First-principles data

Crystal	Symmetry	Case	Theory	Remark	Result
Ta2Sn3S2Se8	P3m1	-	r2SCAN+D3(BJ)	-	lattice parameter along the a axis 3.664 Å; c 30.93 Å
Sc₃VRu₄	P4/mmm	tantalum atom occupying a scandium lattice site (Ta_Sc) (14-fold site), 1-in-12 replacement	r2SCAN+SOC	-	density of electronic states g(E) within roughly 0.4 eV on either side of the Fermi level 0.474 states/eV per atom
MoO₃	P1	neutral molybdenum vacancy (VMo) (site 1 of 4), in the molybdenum-rich limit, using a cell of 32 atoms	PET-OMAD-S (machine-learned potential)	-	defect formation enthalpy ΔH_f 10.31 eV
FeNi2GeO6	R3	neutral Ge vacancy, 40-atom cell, from the pure elements	DFT-r2SCAN	-	defect formation enthalpy ΔH_f 6.34 eV
Ta3Nb4Mn	P4/mmm	(110) surface, 4.5 Å film	DFT-HSE06	doubtful: the cells may be in different spin or electronic states, so their differences needn't come from the stated change	total magnetic moment per atom 0.19 μ_B/atom
In₂TeS (110)	Pmn2₁	15.6 Å thick film	DFT-HSE06	doubtful	calculated band-gap energy 1.31 eV
Ca₃Pt₆B₂Si	C2/m	neutral calcium vacancy (VCa) (16-fold site), 36-atom supercell, referenced to the pure elements	N12	doubtful: it includes the strain energy of another functional's geometry	defect formation enthalpy ΔH_f 2.30 eV
ZrNbAlC	P-3m1	-	MACE-MPA-0 (machine-learned potential)	-	ΔE_f -0.61 eV per atom
BeCd₄Te₅	Imm2	neutral cadmium vacancy (VCd) (site 2 of 2), 30 atoms/cell	DFT-r2SCAN	-	average outward relaxation of the first-neighbor shell around the defect -0.199 Å; maximum change in position of a host atom 0.311 Å
Pb3Zr2TiO9	P3m1	neutral Zr vacancy (site 2 of 2), 30-atom cell, from the pure elements	DFT-r2SCAN	-	defect formation enthalpy ΔH_f 15.90 eV
Cu5Sn	Cmmm	(100) surface, 3.8 Å film	r2SCAN+SOC	-	work function Φ 4.31 eV
Sr2CaNi7B2	C2/m	Pt substituting for Ni (6-fold site), 1 in 21	rev-vdW-DF2	-	density of electronic states g(E) within roughly 0.4 eV on either side of the Fermi level 0.375 states/eV per atom
TiNi2Al5	I4/mmm	(100) surface, 9.8 Å film	HSE12s	-	density of electronic states g(E) within roughly 0.2 eV on either side of the Fermi level 0.317 states/eV per atom
Rb₂HfF₆	P3̄m1	calcium atom occupying a rubidium lattice site (CaRb), 1-in-6 replacement	mTASK	-	net magnetic moment of the simulation cell (spin only) 0.996 Bohr magnetons; largest on-site spin moment 0.265 Bohr magnetons
Sc₂ZnAl (110)	P4/mmm	9.3 Å thick film	DFT-r2SCAN	-	density of electronic states g(E) within roughly 0.2 eV on either side of the Fermi level 0.810 states/eV per atom
LaNiGe₂ (001)	Pnma	10.5 Å thick film	DFT-HSE06	-	density of electronic states g(E) within roughly 0.2 eV on either side of the Fermi level 0.446 states/eV per atom
9R Li (0001)	-	7.4 Å thick film	DFT-r2SCAN	-	E_surf 0.54 J/m2
YSc₃Sb₄	Cmmm	-	WC	-	density of electronic states g(E) within roughly 0.4 eV on either side of the Fermi level 0.197 states/eV per atom
Ba₄Bi₂S	I4/mmm	-	r2SCAN+SOC	-	hole conductivity effective mass (directional harmonic mean) 0.217 m_0
Rb₃LuF₆ (010)	C2/m	9.9 Å thick film	HISS	-	calculated band-gap energy 7.96 eV
GdCuO₃	Pnma	-	DFT-r2SCAN	-	m_e* 1.27 m_0
Zr₃NbC₂N₂	P6̄m2	-	PBEsol+DMFT	-	largest screened d-shell local moment in the paramagnetic phase 0.048 Bohr magnetons; largest instantaneous d-electron local moment 1.654 Bohr magnetons; ratio of the quasiparticle effective mass to the band mass 1.012
BaGa₄	I4/mmm	lanthanum atom occupying a barium lattice site (LaBa), 1-in-5 replacement	DFT-HSE06	-	density of electronic states g(E) within roughly 0.4 eV on either side of the Fermi level 0.212 states/eV per atom
Nb₄Ru₈Li₃In	Pm3̄m	-	DFT-r2SCAN	-	ΔE_f -0.16 eV per atom